## TiSeS, 2D sheet
PBE results
remark: doubtful: the cell and its end members may not have kept one structure
enthalpy of mixing from the two-dimensional end members TiS₂ and TiSe₂ of the same structure type: -7.321 meV per atom

## ordered TiSe₀.₅S₁.₅, 2D sheet
HSE06 results
remark: doubtful: it includes the strain energy of another functional's geometry
enthalpy of mixing from the two-dimensional end members TiS₂ and TiSe₂ of the same structure type: 0.749 meV per atom